DFT results

IrRuSe4 (space group P21/c) by GGA-PBEsol => ΔH_mix relative to RuSe₂ (Pa-3) and IrSe₂ (Pa-3) -3.451 meV per atom